Simulation summary

| compound | system | functional | remark | result |
|---|---|---|---|---|
| WO2F2 adsorbed on the O-precovered (4.8 nm⁻²), Si-terminated (112) surface of tetragonal WSi2 | periodic surface cell of 1.24 square nanometres | optB88-vdW//rev-vdW-DF2 | the same calculation in rev-vdW-DF2 missed its lab check on clean surfaces; the surface itself rearranges | energy of adsorption (negative = exothermic) -3.42 eV; change in adsorption energy relative to the clean surface (positive = weaker binding) -0.36 eV |
| SiMe3(NMe2) adsorbed on α-cristobalite SiO2(101) with 4.9 NH2 per nm² | coverage 0.61 per nm², intact | HSE06-D3//r2SCAN+rVV10 | not checked against measurements; the surface is metastable, as it has a lower form | adsorption energy, defined as E(adsorbate/surface) − E(surface) − E(free adsorbate) -0.71 eV |
| N2H4 on O-precovered Ru(10-15) (8.9 O/nm²) | periodic surface cell of 1.35 square nanometres | rev-vdW-DF2 | this method missed its lab check on clean surfaces; the layer rearranges into a higher form than its reference, and a lower one may exist; the search may have missed a lower arrangement of the layer | energy of adsorption (negative = exothermic) -2.18 eV; change in adsorption energy relative to the clean surface (positive = weaker binding) -0.14 eV |
| HCl on Al/Ni-terminated NiAl(110) with 12.8 preadsorbed H atoms/nm² | periodic surface cell of 0.94 square nanometres | r2SCAN+rVV10//rev-vdW-DF2 | the same calculation in rev-vdW-DF2 missed its lab check on clean surfaces | energy of adsorption (negative = exothermic) -0.25 eV; change in adsorption energy relative to the clean surface (positive = weaker binding) -0.02 eV |
| SF6 on the clean wurtzite ZnO(10-10) surface | intact molecule, surface coverage 0.75 nm^-2 | r2SCAN+rVV10 | not checked against measurements | adsorption energy, defined as E(adsorbate/surface) − E(surface) − E(free adsorbate) -0.39 eV |
| SiH3N(CH3)2 adsorbed on Si-terminated MnP-type RhSi(011) (axes b < a < c) precovered with 12.6 Si per nm² | 1.58 nm² cell | optB88-vdW//rev-vdW-DF2 | the same calculation in rev-vdW-DF2 missed its lab check on clean surfaces; the search may have missed a lower arrangement of the layer | energy of adsorption (negative = exothermic) -0.87 eV |
| C(CH3)CH2CH2CH2CH ring adsorbed on Hf/N-terminated HfN(100) | - | optB88-vdW//rev-vdW-DF2 | the same calculation in rev-vdW-DF2 missed its lab check | energy of adsorption (negative = exothermic) -1.25 eV; E_form using CH4 gas and H2 gas as references 4.00 eV |
| CO adsorbed on Al/Cu-terminated η2-CuAl(001) (axes b < c < a) | - | RPBE//rev-vdW-DF2 | the same calculation in rev-vdW-DF2 missed its lab check | energy of adsorption (negative = exothermic) -0.46 eV; E_form (ref. CH4(g), H2O(g), H2(g)) 2.26 eV |
| SF6/Si0.5Ge0.5(100)-p(2×2), bare surface, buckled dimers | intact molecule, surface coverage 0.82 nm^-2 | HSE06-D3//r2SCAN+rVV10 | the same calculation in r2SCAN+rVV10 missed its lab check; one random arrangement of the alloy; at best metastable, as a reacted form is lower in r2SCAN+rVV10 | adsorption energy, defined as E(adsorbate/surface) − E(surface) − E(free adsorbate) -0.28 eV |
| dicobalt hexacarbonyl tert-butylacetylene adsorbed on GaN(0001), with NH2 on three in four of the top Ga atoms and NH3 on the rest | intact molecule, surface coverage 0.95 nm^-2 | r2SCAN+rVV10 | not checked against measurements; the slab has an unscreened polarization field | adsorption energy, defined as E(adsorbate/surface) − E(surface) − E(free adsorbate) -0.91 eV |
| adsorbed MoO2I2 on Mo(321) with preadsorbed CO at 7.2 per nm² | periodic surface cell of 1.11 square nanometres | optB88-vdW//rev-vdW-DF2 | the same calculation in rev-vdW-DF2 missed its lab check on clean surfaces; the layer rearranges into a higher form than its reference, and a lower one may exist; it may split as it lands | energy of adsorption (negative = exothermic) -4.64 eV; change in adsorption energy relative to the clean surface (positive = weaker binding) 2.26 eV |
| SiMe2(NMe2)2 adsorbed on hydroxylated β-Ga2O3(010), with 5.8 terminal OH and 5.8 bridging OH per nm² | intact molecule, surface coverage 0.73 nm^-2 | ωB97M-V//r2SCAN+rVV10 | not checked against measurements | adsorption energy, defined as E(adsorbate/surface) − E(surface) − E(free adsorbate) -0.99 eV |
| CH3OH(ads) on Ir(211) precovered with cyclopentadienyl (Cp) groups at 1.6 per nm² | periodic surface cell of 1.82 square nanometres | RPBE//rev-vdW-DF2 | the same calculation in rev-vdW-DF2 missed its lab check on clean surfaces | energy of adsorption (negative = exothermic) -0.07 eV |
| SiH2I2 adsorbed on Si-terminated tetragonal MoSi2(112) precovered with 3.6 (Cp) per nm² | periodic surface cell of 1.65 square nanometres | rev-vdW-DF2 | this method missed its lab check on clean surfaces; the search may have missed a lower arrangement of the layer | energy of adsorption (negative = exothermic) -0.41 eV |
| SiCl4/TaSi2(10-12) (Si termination, N(CH3)2 precoverage 3.9 nm⁻²) | periodic surface cell of 1.53 square nanometres | RPBE//rev-vdW-DF2 | the same calculation in rev-vdW-DF2 missed its lab check on clean surfaces | energy of adsorption (negative = exothermic) 0.33 eV; change in adsorption energy relative to the clean surface (positive = weaker binding) 0.11 eV |
| HCl on CoSi2(111) with Si termination and an Cl precoverage of 9.0 per nm² | periodic surface cell of 1.12 square nanometres | r2SCAN+rVV10//rev-vdW-DF2 | the same calculation in rev-vdW-DF2 missed its lab check on clean surfaces; the surface itself rearranges; may include a further rebuilding of the surface | energy of adsorption (negative = exothermic) -0.20 eV; change in adsorption energy relative to the clean surface (positive = weaker binding) 0.02 eV |
| Cu(P(CH3)3)(acac) adsorbed on Al-terminated θ-CuAl2(001) precovered with 21.9 Cu per nm² | 1.83 nm² cell, acac: acetylacetonate | RPBE//rev-vdW-DF2 | the same calculation in rev-vdW-DF2 missed its lab check on clean surfaces; the surface itself rearranges; a bond is so stretched that an adsorbate may be little more than its pieces; the layer rearranges into a lower form than its reference; an adsorbed state may be short-lived; it may split as it lands; the layer is metastable | energy of adsorption (negative = exothermic) -0.53 eV |
| atomic chlorine adsorbed on the Si-terminated (110) surface of Mo3Si with 8.9 preadsorbed carbon atoms per nm² | periodic surface cell of 1.35 square nanometres | optB88-vdW//rev-vdW-DF2 | the same calculation in rev-vdW-DF2 missed its lab check on clean surfaces; the surface itself rearranges; may include a further rebuilding of the surface | energy of adsorption (negative = exothermic) -3.70 eV; change in adsorption energy relative to the clean surface (positive = weaker binding) -0.39 eV |
| CH4 adsorbed on fluorinated bixbyite Y2O3(111), with 9.3 F per nm² | coverage 0.52 per nm², intact | r2SCAN+rVV10 | not checked against measurements; one of several forms of this termination | adsorption energy, defined as E(adsorbate/surface) − E(surface) − E(free adsorbate) -0.21 eV |
| Ti(OiPr)4 adsorbed on Ge(100)-(2×1), with one Cl on each dimer atom | intact molecule, surface coverage 0.39 nm^-2 | r2SCAN+rVV10 | not checked against measurements | adsorption energy, defined as E(adsorbate/surface) − E(surface) − E(free adsorbate) -0.77 eV |
| adsorbed SF6 on a bare monoclinic HfO2 (001) surface | intact molecule, surface coverage 0.95 nm^-2 | RPBE-D3//r2SCAN+rVV10 | not checked against measurements; the surface is metastable, as it has a lower form | adsorption energy, defined as E(adsorbate/surface) − E(surface) − E(free adsorbate) -0.09 eV |
| C2H6 adsorbed on fluorinated rutile SnO2(110), with 4.7 terminal F and 4.7 bridging F per nm² | coverage 0.78 per nm², intact | r2SCAN+rVV10 | not checked against measurements; depends on the slab's thickness | adsorption energy, defined as E(adsorbate/surface) − E(surface) − E(free adsorbate) -0.24 eV |
| pyridine adsorbed on hydroxylated monoclinic ZrO2(-111), with 2.3 terminal OH, 2.3 bridging OH and 2.3 H2O per nm² | intact molecule, surface coverage 0.75 nm^-2 | ωB97M-V//r2SCAN+rVV10 | not checked against measurements | adsorption energy, defined as E(adsorbate/surface) − E(surface) − E(free adsorbate) -1.40 eV |
| RuO4 adsorbed on monolayer WS2 (freestanding) | intact molecule, surface coverage 0.72 nm^-2 | HSE06-D3//r2SCAN+rVV10 | not checked against measurements | adsorption energy, defined as E(adsorbate/surface) − E(surface) − E(free adsorbate) -0.57 eV |
| CH3* on Si-terminated NbSi2(10-12) precovered with 11.7 Si*/nm² | periodic surface cell of 1.53 square nanometres | r2SCAN+rVV10//rev-vdW-DF2 | the same calculation in rev-vdW-DF2 missed its lab check on clean surfaces; the layer has a lower arrangement that the search missed | energy of adsorption (negative = exothermic) -2.91 eV; change in adsorption energy relative to the clean surface (positive = weaker binding) -0.39 eV |
| SiH2I2 adsorbed on Si-terminated NiSi2(111) precovered with 1.7 PF3 per nm² | 1.15 nm² cell | RPBE//rev-vdW-DF2 | the same calculation in rev-vdW-DF2 missed its lab check on clean surfaces; an adsorbed state may be short-lived | energy of adsorption (negative = exothermic) 0.26 eV; change in adsorption energy relative to the clean surface (positive = weaker binding) 0.01 eV |
| SiF4 on 1 ML Cl-capped Si(111) (one Cl atop each top Si) | intact molecule, surface coverage 0.87 nm^-2 | r2SCAN+rVV10 | not checked against measurements | adsorption energy, defined as E(adsorbate/surface) − E(surface) − E(free adsorbate) -0.19 eV |
| aniline adsorbed on bare amorphous Al2O3 | coverage 0.90 per nm², intact | RPBE-D3//r2SCAN+rVV10 | not checked against measurements; one small patch, and a learned potential made the glass | adsorption energy, defined as E(adsorbate/surface) − E(surface) − E(free adsorbate) -1.61 eV |
| Al(CH3)2Cl adsorbed on the mixed aluminum/cobalt-terminated (110) face of CoAl already covered with 3.3 PF3 species per square nanometer | periodic surface cell of 0.91 square nanometres | rev-vdW-DF2 | this method missed its lab check on clean surfaces; an adsorbate has partly split | energy of adsorption (negative = exothermic) -1.26 eV |
| acetic acid adsorbed on zinc-blende ZnS(110), with one H2S for each top Zn, a third of them split into SH and H | intact molecule, surface coverage 0.82 nm^-2 | HSE06-D3//r2SCAN+rVV10 | not checked against measurements | adsorption energy, defined as E(adsorbate/surface) − E(surface) − E(free adsorbate) -0.69 eV |
| SiH4 adsorbed on an IrSi(011) slab (axes b < a < c), Si-terminated and precovered with 5.7 F per nm² | periodic surface cell of 1.57 square nanometres | RPBE//rev-vdW-DF2 | the same calculation in rev-vdW-DF2 missed its lab check on clean surfaces; the surface itself rearranges; an adsorbed state may be short-lived; it may split as it lands; the layer has a lower arrangement that the search missed | energy of adsorption (negative = exothermic) 0.07 eV |
| Si3H8 adsorbed on Ru/Si-terminated CsCl-type RuSi(110) precovered with 2.1 tmm per nm² | 0.97 nm² cell, tmm: trimethylenemethane | RPBE//rev-vdW-DF2 | the same calculation in rev-vdW-DF2 missed its lab check on clean surfaces; an adsorbate has partly split; it may split as it lands | energy of adsorption (negative = exothermic) -1.58 eV; change in adsorption energy relative to the clean surface (positive = weaker binding) 0.78 eV |